- thallium monoselenide (Fm-3m), (210)-oriented surface: r2SCAN+rVV10 surface energy 0.43 J/m2
- ZrNCl monolayer on a ZrN(100) electrode: r2SCAN+rVV10 with HSE06 band edges (remark: this method failed a lab check: a barrier's change between two contacts, against spectra) electron barrier -0.169 eV, hole barrier 3.05 eV